hybrid DFT (HSE06) run on BaLiAsP6 (R3) finished: calculated least direct gap = 2.82 eV
DFT-PBE run on Cs2Ag2SnS4 (Fddd) finished: magnetic moment = 0.00 μB/atom
DFT (r2SCAN) run on PdMgEu (Pnma) finished: density = 6.68 g/cm³, energy above competing phases = -28 meV/atom, cohesive energy = 3.26 eV/atom, states at Fermi level = 0.59 per eV per atom
DFT (r2SCAN) run on CrTlF3 (I4/mcm) finished: magnetic moment = 0.00 μB/atom
hybrid DFT (HSE06) run on SrTeO3 (P213) finished: calculated band gap = 5.22 eV
DFT (r2SCAN) run on AlZnCsSe3 (Pm) finished: volume = 28.9 Å³/atom
DFT (r2SCAN) run on Ni3Sc2Ge (P63/mmc) finished: volume = 14.0 Å³/atom
DFT (r2SCAN) run on CrCaSiO5 (C2/c) finished: volume = 11.0 Å³/atom
DFT (r2SCAN) run on WPaTlO6 (Ima2) finished: formation energy = -2.66 eV/atom
DFT-PBE run on Fe2O5PF (Cc) finished: largest atomic moment = 3.32 μB, magnetisation = 0.00 T, lead of parallel spins over the best other order = -406 meV per magnetic atom
r2SCAN+U run on MnAgF3 (P63/mmc) finished: density = 4.78 g/cm³
DFT (r2SCAN) run on PdLuAs (F-43m) finished: density = 9.67 g/cm³, cohesive energy = 4.92 eV/atom, states at Fermi level = 0.00 per eV per atom